Calculated properties

Si in the fcc-Cu Σ9(111)/(-1-15)[1-10] asymmetric tilt GB, solute on the Cu site 0.3 Å away from the interface plane, boundary area of 1.00 nm² per solute atom by r2SCAN meta-GGA (remark: this method missed its lab check) → segregation energy ΔE_seg from a bulk Cu substitutional site (negative if bound) -0.18 eV